{"compound": "Ta2V4O9", "space_group": "P3c1", "method": "r²SCANh", "theoretical smallest direct band-gap energy Eg,dir [eV]": 1.92, "theoretical Eg (with SOC) [eV]": 1.55, "D_calc [g/cm³]": 7.15, "energy relative to competing phases [meV/atom]": 6}
{"compound": "zinc germanium nitride", "space_group": "Pna21", "method": "r2SCAN", "theoretical smallest direct band-gap energy Eg,dir [eV]": 2.04, "expt.": "ZnGeN2 (orthorhombic, Pna21): band gap 3.3 eV"}
{"compound": "pyrochlore Y2Ge2O7", "space_group": "Fd-3m", "method": "HSE06", "theoretical smallest direct band-gap energy Eg,dir [eV]": 5.31}
{"compound": "SnGeTe2", "space_group": "R3m", "method": "HSE06", "theoretical smallest direct band-gap energy Eg,dir [eV]": 0.76}
{"compound": "rock-salt silver fluoride", "method": "HSE06", "theoretical smallest direct band-gap energy Eg,dir [eV]": 3.05, "expt.": "smallest direct gap 4.63 eV (single crystal, direct transition at zone centre)"}
{"compound": "Rb2Hf3O6(O2)", "space_group": "C2/m", "method": "HSE06", "theoretical smallest direct band-gap energy Eg,dir [eV]": 3.18, "D_calc [g/cm³]": 6.05}
{"compound": "CsScO2", "space_group": "Pbca", "method": "HSE06", "theoretical smallest direct band-gap energy Eg,dir [eV]": 5.50, "theoretical Eg (with SOC) [eV]": 5.50}
{"compound": "aluminum monosulfide", "space_group": "R3m", "method": "HSE06+D3", "theoretical smallest direct band-gap energy Eg,dir [eV]": 3.27, "D_calc [g/cm³]": 2.35, "energy relative to competing phases [meV/atom]": 77}
{"compound": "NaGaSnP2", "space_group": "R3m", "method": "HSE06", "theoretical smallest direct band-gap energy Eg,dir [eV]": 1.57, "D_calc [g/cm³]": 3.92}
{"compound": "Na2LiTaNb2O6", "space_group": "P-6m2", "method": "HSE06", "theoretical smallest direct band-gap energy Eg,dir [eV]": 2.23}
{"compound": "rosiaite (lead metaantimonate)", "method": "r²SCAN+rVV10", "theoretical smallest direct band-gap energy Eg,dir [eV]": 2.93}
{"compound": "Co2AlRh3S8", "space_group": "P4332", "method": "HSE06", "theoretical smallest direct band-gap energy Eg,dir [eV]": 1.74}
{"compound": "Hg2W3MoSe8", "space_group": "P-3m1", "method": "HSE06", "theoretical smallest direct band-gap energy Eg,dir [eV]": 0.85}
{"compound": "chalcopyrite zinc germanium arsenide", "space_group": "I-42d", "method": "HSE06", "theoretical smallest direct band-gap energy Eg,dir [eV]": 1.12, "expt.": "band gap 1.15 eV (chalcopyrite, 300 K)"}
{"compound": "RhIrSe3", "space_group": "R3c", "method": "HSE06", "theoretical smallest direct band-gap energy Eg,dir [eV]": 0.94}
{"compound": "rock-salt germanium telluride", "method": "HSEsol", "theoretical smallest direct band-gap energy Eg,dir [eV]": 0.33, "theoretical Eg (with SOC) [eV]": 0.19, "D_calc [g/cm³]": 6.49, "energy relative to competing phases [meV/atom]": 30, "expt.": "density 6.16 g/cm³ (cubic, 298 K); GeTe (amorphous): optical gap 0.7 eV (amorphous)"}
{"compound": "luzonite-type InGa3P4", "method": "HSE06", "theoretical smallest direct band-gap energy Eg,dir [eV]": 2.05}
{"compound": "Al4Ti3SnTa2Nb2O24", "space_group": "Pm", "method": "r2SCAN", "theoretical smallest direct band-gap energy Eg,dir [eV]": 2.58}
{"compound": "Zn2Pt2SnO8", "space_group": "Cmc21", "method": "HSE06", "theoretical smallest direct band-gap energy Eg,dir [eV]": 3.07}
{"compound": "lutetium scandate", "space_group": "R-3", "method": "HSE06+D3", "theoretical smallest direct band-gap energy Eg,dir [eV]": 6.41, "D_calc [g/cm³]": 7.21, "energy relative to competing phases [meV/atom]": 47}
{"compound": "BiCO3", "space_group": "R3m", "method": "HSE06", "theoretical smallest direct band-gap energy Eg,dir [eV]": 2.74}
{"compound": "Sr4Dy2NiGa2O11", "space_group": "C2/m", "method": "HSE06", "remark": "4f levels left out", "theoretical smallest direct band-gap energy Eg,dir [eV]": 4.32}
{"compound": "Ca6GeO8", "space_group": "Fm-3m", "method": "r²SCANh", "theoretical smallest direct band-gap energy Eg,dir [eV]": 4.15, "theoretical Eg (with SOC) [eV]": 4.09, "D_calc [g/cm³]": 3.55, "energy relative to competing phases [meV/atom]": 72}
{"compound": "MnHfO3", "space_group": "R-3", "method": "r²SCAN+U", "theoretical smallest direct band-gap energy Eg,dir [eV]": 4.04}